First-principles data

| Compound | System | Method | Remark | Result |
|---|---|---|---|---|
| amorphous InGaO_x (In/Ga = 3/1) | H atom (of a hydroxyl; nearest O at 0.982 and 1.82 Å; its O has In at 2.14 Å (which has 6 O), In at 2.24 Å (6 O)) at interstitial H (charge -1; as a hydroxyl; nearest metals In at 2.6 Å, In at 2.6 Å, In at 2.7 Å, In at 2.7 Å and In at 3.1 Å) | LAK on r2SCAN geometries | such values missed their lab check, which had only other elements; a learned potential made the glass; metals trap two of the electrons, and in HSE06 such forms are almost never as stable as charge +1; includes a lasting rearrangement of the glass | quadrupole coupling C_Q of ²H 0.237 MHz; field-gradient asymmetry η 0.07 |
| SiO2 layer on the 4H-SiC(11-20) surface | Si atom (bonded to 1 O at 1.82 Å and 3 C at 1.85 to 1.86 Å; 1.9 Å from the defect's centre; 2.3 Å into the 4H-SiC from the interface) at a C vacancy (charge 0; 2.2 Å into the 4H-SiC from the interface) in a stack | HSE06 ΔSCF | atoms' shifts narrowly missed their lab check; one small model of the interface; atoms move off their sites; the frozen core made Si's shifts 12% too large in test molecules | core-level Si 2p binding-energy shift (relative to the mean line inside the 4H-SiC without the defect) 1.11 eV |
| bare Rh(111) | Cl atom (bonded to Si, and to Rh of the surface; one of 2 alike) of intact adsorbed SiMeCl3, coverage 1.01 per nm² | r2SCAN+rVV10 | at best metastable, as a reacted form is lower | bond length Cl-Si 2.07 Å; bond length Cl-Rh (to the surface) 2.61 Å; height above the adsorbate-free surface's top heavy atom 2.7 Å |
| glassy Zn2SiO4 | reaction Si-O + HCl → Si-Cl + H-O of one molecule with one Si-O bond, for one 1.63 Å Si–O bond chosen for a low-energy transition state, attacked Si bonded to 4 O, leaving O bonded to 1 Si and 2 Zn at 98° and 110° to that bond | r2SCAN+rVV10 | a learned potential made the glass; other bonds change too; the molecule splits at another bond first | zero-point correction to the reaction energy (from the free gas and the empty glass) 0.15 eV |
| amorphous In-Zn oxide (In:Zn = 5:1) | O atom (bonded to 3 In and 1 Zn at 2.10 to 2.28 Å), defect-free, quenched sample 7 | r2SCAN with semicore states | such values missed their lab check; a learned potential made the glass | quadrupole coupling C_Q of ¹⁷O 1.37 MHz |
| In-Ga-Zn oxide (amorphous, 1:4:1 metal atomic ratio) | O atom (bonded to 3 Ga and 1 Zn; 3.06 Å from the defect) at interstitial H (charge +1; as a hydroxyl; nearest metals Zn at 2.5 Å, Ga at 2.6 Å, In at 2.6 Å, Ga at 2.8 Å and Ga at 2.8 Å) | r2SCAN | such values missed their lab check; a learned potential made the glass; includes a lasting rearrangement of the glass | quadrupole coupling C_Q of ¹⁷O -1.22 MHz; field-gradient asymmetry η 0.12 |
| Ge–Si oxidation reaction between HO2⁻ and the Ge(OH)F2–SiH3 molecular cluster model of SiGe in aqueous solution | 3 extra explicit H2O, [etchant] = 1 M, multistep oxidation pathway | PBE0-D3(BJ)/SMD//B3LYP-D4 | this method missed its lab check; the change with temperature is unreliable; ωB97M-V's barriers for Ge and SiGe are far above those from measured etch rates | log10 of the Eyring rate per bond in s⁻¹ (80 °C, 1 mol/L of etchant) 2.8 |
| zincblende SiGe | manganese on the silicon site, an ordered alloy, charge -1, spin 2, about Cs symmetry, nucleus: Mn with 4 Ge at 2.46 to 2.52 Å, part of the defect and with the most spin | HSE06 | transition-metal guests' couplings missed their lab check; may be spin-contaminated; the orbital term is left out, and may be large | principal ⁵⁵Mn hyperfine value (smallest in size) -38.3 MHz; principal ⁵⁵Mn hyperfine value (middle in size) -42.9 MHz; principal ⁵⁵Mn hyperfine value (largest in size) -71.1 MHz; core-polarization part of the isotropic ⁵⁵Mn hyperfine coupling -264 MHz |